Calculated properties

Crystal; Symmetry; System; Functional; Remark; Result; measured
K₂HOBr (0 1 0); P2₁/m; t_film = 8.4 Å; HSE06; -; electron affinity χ 1.3 eV; -
Cu₂BSe₃ (1 0 0); Cmc2₁; t_film = 11.0 Å; r2SCAN; -; surface energy 0.4 J m-2; -
orthorhombic Ba2SiO4; Pnma; -; SevenNet-0 (machine-learned potential); -; E_f -3.0 eV atom⁻¹; formation enthalpy = -2287.8 kJ/mol (298 K)
AlAu₄ (1 0 1); I4/m; t_film = 11.6 Å; PBEsol; -; electron work function 5.0 eV; -
CaAuIn2; Cmcm; (010) surface, 10.8 Å film; r2SCAN; -; surface energy 0.7 J m-2; -
MnCuSrSe₃ (0 1 0); P2₁/m; t_film = 7.8 Å; r2SCAN; -; electron work function 4.5 eV; -
Al₆Sc₂Y (10-10); P6/mmm; t_film = 13.4 Å; HSE12s; -; theoretical band-gap energy 0.0 eV; -
Hf₈CN₇; P2/m; neutral N vacancy (VN) (site 1 of 5), pure-element reservoirs, 32-atom supercell; PET-OMat-S (machine-learned potential); -; defect formation enthalpy ΔH_f 3.3 eV; -
Ti4C2SSe; P-6m2; Cl substituting for S, 1 in 4; r2SCAN+SOC; -; energy of substitution 1.0 eV; -
Ag₂ZrHf; -; slab cut parallel to the (110) plane, roughly 7 angstroms thick; r2SCAN; -; electron work function 4.2 eV; -
Pd₂PtZr; P4/mmm; Na substitutional on Zr (NaZr), substituted fraction x = 1/8; PBEsol; doubtful: the average over energy may be far from the value at the Fermi level itself, and can even change the other way; DOS within ~0.4 eV of E_F 0.335 states/eV per atom; -
cubic Laves phase Co₂Hf; -; -; PBEsol; doubtful: two programs disagree under PBEsol; spin polarization near the Fermi level -1.81 %; -
WHf2S6; P-31m; -; PBEsol; -; DOS within ~0.4 eV of E_F 0.545 states/eV per atom; -
MoTiN₂; P6₃/mmc; W substitutional on Mo (WMo), substituted fraction x = 1/8; r2SCAN; -; "unit-cell edge length a 2.861 angstrom; c 11.13 angstrom; average of the 6 shortest interatomic distances from the doping site 2.136 angstrom; per-atom volume change ΔV/V_0 0.094 %"; -
IrSiTe; P2₁/c; -; PET-OMat-S (machine-learned potential); -; E_f -0.5 eV atom⁻¹; -
Ba2GeO4; I4/mmm; -; MS-PBEl; -; theoretical lowest direct band-gap energy E_dir 3.417 eV; -